{"formula": "HfTa2Nb3N6", "sg": "#187", "case": "Ti(Ta), 1/8 substitution", "xc": "hybrid DFT (HSE06)", "ΔE_sub [eV]": -1.1}
{"formula": "GdInO3", "sg": "P63cm", "case": "Hf substituting for Gd (site 2 of 2), 1 in 6", "xc": "hybrid DFT (HSE06)", "calculated widest gap in the density of states around E_F [eV]": 2.991, "calculated energy separation between the highest filled and lowest empty states [eV]": 0.000}
{"formula": "Mg5IrPd4", "sg": "#123", "case": "Ni(Ir), 1/4 substitution", "xc": "DFT (r2SCAN)", "ΔE_sub [eV]": 0.4}
{"formula": "Hf6Al2N", "sg": "#225", "xc": "DFT-PBEsol", "V/N [A^3/atom]": 18}
{"formula": "Sc2Rh4ZnSn", "sg": "#166", "case": "(10-10) face, d_slab = 5.1 Å", "xc": "vdW-DF", "density of electronic states g(E) within roughly 0.2 eV on either side of the Fermi level [states/eV per atom]": 0.543}
{"formula": "La2RuSi", "sg": "R3m", "xc": "DFT-PBEsol", "softest optical mode frequency at q = 0 (negative if unstable) [cm^-1]": 68.26}
{"formula": "LaRu2GeP", "sg": "#107", "xc": "DFT (r2SCAN)", "formation energy per atom [eV per atom]": -1.0}
{"formula": "Sc3CuZn2CdSi2", "sg": "Amm2", "xc": "WC", "remark": "doubtful: it includes the strain energy of another functional's geometry", "formation energy per atom [eV per atom]": -0.6}
{"formula": "SrAgIn", "sg": "#189", "case": "(10-10) face, d_slab = 6.7 Å", "xc": "r2SCAN+SOC", "remark": "doubtful", "density of electronic states g(E) within roughly 0.2 eV on either side of the Fermi level [states/eV per atom]": 0.516}
{"formula": "PbCdZn6Se8", "sg": "#111", "case": "neutral Li(i), relative to the pure elements, supercell of 32 atoms", "xc": "MACE-MPA-0 (machine-learned potential)", "formation enthalpy [eV]": -0.6}
{"formula": "USbSe", "sg": "#129", "case": "(100) face, d_slab = 10.2 Å", "xc": "DFT-PBEsol", "remark": "doubtful: differences from other cells or methods may come from unequal k-meshes, smearings or other settings", "max. atomic spin moment m_s [μB]": 2.220}
{"formula": "LaRhNP", "sg": "P4/nmm", "case": "(100) surface, 7.8 Å film", "xc": "mBEEF", "density of electronic states g(E) within roughly 0.2 eV on either side of the Fermi level [states/eV per atom]": 0.547}